Simulation summary

| Formula | Case | Theory | Average length of the bonds undergoing the stretching vibration [angstrom] | Bond-projected interatomic force constant in Cartesian coordinates [eV/Å²] | HB length (H...O) [angstrom] |
|---|---|---|---|---|---|
| hydroxylated (101) face of α-cristobalite SiO2 with 4.9 OH nm⁻² present as single silanols | band of the O-H stretch of hydrogen-bonded OH bonded to Hf and Si (one mode per cell) at the reacting site before the step O-HfI3* + H → O-HfI2* + HI (earlier: HfI4 binds at O-H and loses I as HI), 1.6 nm² cell | r²SCAN+rVV10 | 0.980 | 41.9 | 2.10 |